Calculated properties

Calculations on a free-standing (100) film of 6 cation layers cut from monoclinic (P21/c) ZrO2 (1×2 cell, bare) with r2SCAN+rVV10 (remark: not checked against measurements) yield a surface stress along the cell's 5.23 Å edge (positive if tensile) of 0.64 N/m, a surface stress perpendicular to the cell's 5.23 Å edge (positive if tensile) of -0.65 N/m and a magnitude of the shear surface stress along the cell's 5.23 Å edge of 0.00 N/m.